Computed values

We ran PBEsol on a neutral Zr vacancy in ZrSiS (P4/nmm) (24-atom cell, from the pure elements) (remark: doubtful: it includes the strain energy of another functional's geometry) and found that its defect formation enthalpy ΔH$_{f}$ is 4.7 eV.
When a neutral Te-on-Se antisite in a sheet of SbInSeTe2 (35-atom cell, from the pure elements) is calculated with PBEsol, the defect formation enthalpy ΔH$_{f}$ is 0.4 eV.
We ran LDA on a neutral O interstitial in B20 CoSi (P213) (32-atom cell, Co-rich) (remark: doubtful: it includes the strain energy of another functional's geometry) and found that its defect formation enthalpy ΔH$_{f}$ is 1.7 eV.
We ran PBE on neutral In$_\text{Sc}$ (site 3 of 3) in scandium indium nitride (Sc$_{6}$InN$_{7}$) (#71) (28-atom cell, from the pure elements) and found that its defect formation enthalpy ΔH$_{f}$ is 4.6 eV.
We ran PBEsol on a neutral Zn-on-Hf antisite in Cu2ZnHfS4 (I-4) (32-atom cell, from the pure elements) and found that its defect formation enthalpy ΔH$_{f}$ is 2.8 eV.
When a neutral Ge vacancy (next to 4 Hf, 2 Si and 2 Ti) in HfTiSi3Ge (Cm) (24-atom cell, from the pure elements) is calculated with BLYP (remark: doubtful: it includes the strain energy of another functional's geometry), the defect formation enthalpy ΔH$_{f}$ is -0.3 eV.
When neutral V$_\text{O}$ in scandium aluminum oxide (ScAlO$_{3}$) (#161) (40-atom cell, from the pure elements) is calculated with LAK (remark: doubtful: it includes the strain energy of another functional's geometry), the defect formation enthalpy ΔH$_{f}$ is 7.1 eV.
When neutral V$_\text{W}$ in alpha-WSi$_{2}$ (27-atom cell, Si-rich) is calculated with PBE (remark: doubtful: it includes the strain energy of another functional's geometry), the defect formation enthalpy ΔH$_{f}$ is 2.2 eV.
We ran PBE on neutral Si$_\text{Ti}$ in O4 Si1 Ti1 (#119) (under -1.5% of biaxial strain in the (001) plane (on the ordered crystal's own axes), 24-atom cell, from the pure elements) and found that its defect formation enthalpy ΔH$_{f}$ is 1.1 eV.
When neutral H$_\text{i}$ in 2H-CuInO$_{2}$ (32-atom cell, from the pure elements) is calculated with PET-OMat-S (machine-learned potential), the defect formation enthalpy ΔH$_{f}$ is 0.6 eV.
When a neutral Ir vacancy in A15 Ti3Ir (Pm-3n) (32-atom cell, Ir-rich) is calculated with PBE, the defect formation enthalpy ΔH$_{f}$ is 4.7 eV.
We ran PET-OMat-S+D3(BJ) (machine-learned potential) on a neutral Ca vacancy in CaF2 (Fm-3m) (24-atom cell, Ca-rich) and found that its defect formation enthalpy ΔH$_{f}$ is 13.9 eV.
We ran PBE on neutral Li$_\text{i}$ in ordered Sc$_{0.75}$Al$_{0.25}$N (#221) (32-atom cell, from the pure elements) and found that its defect formation enthalpy ΔH$_{f}$ is 2.4 eV.
We ran PBEsol on neutral V$_\text{H}$ (site 2 of 2) in Cd1 F3 H5 Mg3 (#38) (24-atom cell, from the pure elements) and found that its defect formation enthalpy ΔH$_{f}$ is 1.1 eV.
When neutral F$_\text{i}$ in magnesium cadmium zinc oxide (MgCdZn$_{4}$O$_{6}$) (#1) (24-atom cell, from the pure elements) is calculated with SevenNet-0+D3(BJ) (machine-learned potential), the defect formation enthalpy ΔH$_{f}$ is -0.8 eV.
When neutral V$_\text{S}$ in Zr$_{2}$CS MAX phase (32-atom cell, from the pure elements) is calculated with r2SCAN, the defect formation enthalpy ΔH$_{f}$ is 4.5 eV.